Calculated properties

Crystal & Space group & Case & Theory & Remark & Result & expt. \\
\hline
trigonal ordered HfS$_{1.5}$Se$_{0.5}$ & P3m1 & - & PBE+D3(BJ) & - & formation enthalpy -1.40 eV per atom & - \\
orthorhombic ordered Al$_{0.75}$Ga$_{0.25}$P$_{0.5}$As$_{0.5}$ & Fmm2 & - & HSE06@PBE & - & computed band gap 1.93 eV & - \\
GaS & - & sheet & r²SCAN & without LO-TO splitting & highest optical phonon frequency at Γ 374 cm⁻¹ & - \\
orthorhombic CeNiSn & Pnma & - & PBE & doubtful: it includes the strain energy of another functional's geometry & ΔE relative to P63/mmc -47.54 meV atom⁻¹ & - \\
monoclinic Fe$_{4}$GeSi$_{4}$ & P2$_{1}$/m & - & PBE & - & formation enthalpy -0.25 eV per atom & - \\
orthorhombic ordered Ga$_{0.5}$Al$_{0.5}$N & Ima2 & - & LDA & doubtful: it includes the strain energy of another functional's geometry & formation enthalpy -1.18 eV per atom & - \\
monoclinic Al$_{9}$NbTa$_{2}$ & C2/m & - & PBEsol & doubtful: it includes the strain energy of another functional's geometry & formation enthalpy -0.36 eV per atom & - \\
tetragonal BInP$_{2}$ & P$\bar{4}$m2 & - & PBE & - & second-order elastic constant C$_{33}$ 192.3 GPa; second-order elastic constant C$_{44}$ 66.97 GPa; Poisson's ratio (Hill) 0.253; Vickers hardness H$_{V}$ from an empirical formula 8.275 GPa; longitudinal acoustic velocity (polycrystalline average) 6.205 km s⁻¹; v$_{t}$ (polycrystal) 3.566 km s⁻¹ & - \\
BiSbSeTe$_{2}$ & - & ultrathin sheet & PBE & doubtful & electron affinity (EA) 4.54 eV & - \\
tetragonal EuPd$_{2}$Sn$_{2}$ & P4/nmm & (100) in-plane biaxial strain of -1.5% & PBEsol & - & magnetization M 1.38 μB per atom & - \\
monoclinic N$_{6}$Nb$_{5}$Ta & Cm & - & PET-MAD-S 1.6 (machine-learned potential) & without LO-TO splitting & highest optical phonon frequency at Γ 676 cm⁻¹ & - \\
monoclinic zirconium(IV) silicate & P2 & - & MS2 & - & computed band gap 5.00 eV & ZrSiO4 (amorphous): band gap = 6.0 eV \\